Calculated properties

BrH$_{2}$Na$_{3}$O$_{2}$ [P2$_{1}$/m, #11] by PBE → shear modulus μ 3 GPa, E-modulus 9 GPa
sodium orthoborate (Na$_{3}$BO$_{3}$) [P-1, #2] by PBEsol → formation energy from the elements -1.97 eV per atom
KTiBr₃ [P6₃/mmc] by r²SCAN linear response → linear-response Curie–Weiss temperature Θ$_{CW}$ -441 K
AlLi$_{3}$S$_{3}$ [P1, #1] by r²SCAN+rVV10 → density 1.89 g/cc, crystal binding energy relative to isolated atoms 4.01 eV per atom
TiNiGa [P-62m] by r²SCAN → formation energy from the elements -0.58 eV per atom
BaAu2ThO4 [C2/m] by HSE06 → calculated VBM–CBM gap 3.82 eV
BiCdKO$_{4}$ [P2/m, #10], no spin by r²SCAN+rVV10 → density 6.77 g/cc, crystal binding energy relative to isolated atoms 3.52 eV per atom
MoSb2O6 [P-1] by DD-r²SCANH with spin-orbit coupling → calculated VBM–CBM gap 2.97 eV
Ba$_{2}$CeO$_{6}$Ta [C2/m, #12] by r²SCAN+U → calculated VBM–CBM gap 1.05 eV
Ga$_{3}$Mg$_{2}$NdPt$_{3}$ [Amm2, #38] by r²SCAN (remark: 4f moments left out) → magnetic moment per atom 0.00 μ_B/atom
Br$_{3}$MgTl [P6$_{3}$/mmc, #194] by r²SCAN → volume per atom 30.2 A^3/atom
K$_{2}$Pb$_{2}$Se$_{3}$ [C2/c, #15] by HSE06 → calculated minimum direct energy gap 1.98 eV
AsNdNi [P6$_{3}$/mmc, #194] by PBE (remark: 4f moments left out) → magnetic moment per atom 0.00 μ_B/atom
Fe$_{4}$Li$_{3}$MnO$_{8}$ [P1, #1] by r²SCAN → formation energy from the elements -1.83 eV per atom
CsF$_{7}$Ti$_{2}$ [P4/mmm, #123] by r²SCAN → formation energy from the elements -3.51 eV per atom
Sr5CdPb3 [P63/mcm] by r²SCAN → formation energy from the elements -0.60 eV per atom
Ir$_{2}$MnNi [P4/mmm, #123] by r²SCAN → formation energy from the elements -0.17 eV per atom
Cl$_{6}$MnNiRb$_{2}$ [P4/mmm, #123] by r²SCAN+U → max. atomic moment 4.42 μ_B, magnetization 0.00 T, energetic preference for ferromagnetism over the lowest-lying alternative ordering -86 meV per magnetic atom
CuRbS$_{3}$Zr [Cmcm, #63] by r²SCAN → density 4.10 g/cc, energy relative to competing phases -128 meV per atom, crystal binding energy relative to isolated atoms 4.69 eV per atom
Re2RuOs [Imm2] by r²SCAN → magnetic moment per atom 0.00 μ_B/atom
Co$_{2}$O$_{11}$P$_{3}$ [Amm2, #38] by r²SCAN+U (remark: the magnetic order is undecided) → magnetic moment per atom 0.00 μ_B/atom
FeMo$_{2}$O$_{8}$Tl [P-3m1, #164] by r²SCAN+U (remark: the magnetic order is undecided) → magnetic moment per atom 0.00 μ_B/atom
AgBiP$_{2}$Se$_{6}$ [R-3, #148] by r²SCAN+rVV10 → reaction energy ΔE$_{rxn}$ for decomposition releasing Se(s) 0.25 eV per Se atom, relative mass loss Δm/m$_{0}$ for the first Se removal step 39.6 %
Ni$_{9}$O$_{10}$ [P2/m, #10] by r²SCAN+U (remark: the magnetic order is undecided) → max. atomic moment 1.69 μ_B, magnetization 0.13 T, energetic preference for ferromagnetism over the lowest-lying alternative ordering -48 meV per magnetic atom
CdCl$_{2}$Cs$_{2}$O$_{6}$V$_{2}$ [Cm, #8] by HSE06 → calculated minimum direct energy gap 4.32 eV
Ba$_{2}$CoSe$_{6}$Ta [C2/m, #12] by r²SCAN+rVV10 → volume per atom 25.1 A^3/atom
MnPt [P4/mmm] by r²SCAN → shear modulus μ 95 GPa, E-modulus 243 GPa
LiNa$_{2}$Ni$_{3}$O$_{6}$ [P-1, #2] by r²SCAN+U → calculated VBM–CBM gap 0.63 eV
NiGeSe [Pca21] by r²SCAN → volume per atom 16.2 A^3/atom
Cs2PbO3 [Cmcm] by r²SCAN+rVV10 → formation energy from the elements -1.42 eV per atom
CuF$_{6}$Mn$_{2}$ [P2$_{1}$/c, #14] by r²SCAN+U → largest altermagnetic band splitting 0.28 eV, average altermagnetic spin splitting 0.056 eV, altermagnetic (AM) stabilisation energy ΔE = min(E$_{non}$-AM) − min(E$_{AM}$) 0.7 meV per magnetic atom
InLaLiMg [F-43m, #216] by r²SCAN → density 4.97 g/cc, crystal binding energy relative to isolated atoms 2.77 eV per atom, DOS at the Fermi level 0.36 per eV per atom